Computed values

Within r2SCAN, an O atom (bonded to 3 In and 1 Zn; 2.69 Å from the defect) at an O vacancy (charge +2; the missing O was bonded to 3 In; nearest metals In at 2.2 Å, In at 2.9 Å, In at 3.0 Å, Zn at 3.1 Å and Ga at 3.6 Å) in amorphous InGaZnO_x (In/Ga/Zn molar ratio 2/1/2) (remark: such values missed their lab check; a learned potential made the glass) is found to have a quadrupole coupling C_Q of ¹⁷O of 3.00 MHz and a field-gradient asymmetry η of 0.68.
Within scalar-relativistic r2SCAN, a two-atom system of uncharged O and Kr in free space (lowest electronic state found, relative to the separate atoms) (remark: not checked against measurements) is found to have an interaction energy (1.6 Å apart) of 1.794 eV, an interaction energy (1.8 Å apart) of 1.205 eV, an interaction energy (2 Å apart) of 1.010 eV, an interaction energy (2.2 Å apart) of 0.421 eV, an interaction energy (2.4 Å apart) of 0.150 eV and an interaction energy (2.6 Å apart) of 0.034 eV.
Within ωB97M-V//ωB97X-D3(BJ), the gas-phase dissociation Al(EtCp)Me → AlMe + EtCp (remark: not checked against measurements) is found to have a bond dissociation energy at 0 K of 1.86 eV.
*Al(C2H5)Cl → *Al(C2H5) + *Cl on the Al/Rh-terminated RhAl(110) facet was studied in rev-vdW-DF2 (remark: this method puts whole depositions too far uphill), where its reaction energy (each species adsorbed separately) equals -0.02 eV.
the gas-phase ligand exchange AlH(CH3)2 + Al(C2H5)3 → Al(C2H5)(CH3)2 + AlH(C2H5)2 was studied in r2SCAN-D4//ωB97X-D3(BJ) (remark: not checked against measurements), where its reaction enthalpy at 298 K equals 0.2 kJ/mol.
oxygen vacancy in 2:1:1 amorphous In-Ga-Zn oxide (In:Ga:Zn cation ratio) (171-atom sample no. 2, Fermi level at the conduction band minimum, against ½O2) was studied in HSE06 (remark: a learned potential made the glass; not checked against measurements), where its formation energy at the most stable site (charge 0) equals 2.58 eV.
Within scalar-relativistic r2SCAN, a two-atom system of uncharged Mg and Sc in free space (lowest electronic state found, spin-unrestricted) (remark: spin-contaminated, so the true ground state's may differ) is found to have a net number of unpaired spins (1.8 Å apart) of 1 and a net number of unpaired spins (2 Å apart) of 1.
Within r2SCAN+rVV10//rev-vdW-DF2, CH3OH* → CH3* + OH* on Ir(111) precovered with 13.6 F atoms/nm² (1.03 nm² cell) (remark: the same calculation in rev-vdW-DF2 missed its lab check on clean surfaces' barriers; only an estimate, as no saddle converged) is found to have an activation barrier from the adsorbed reactant of 1.33 eV, a reverse activation barrier from the separately adsorbed products of 0.79 eV and an energy of the transition state less that on the clean surface, both relative to the gas of -2.40 eV.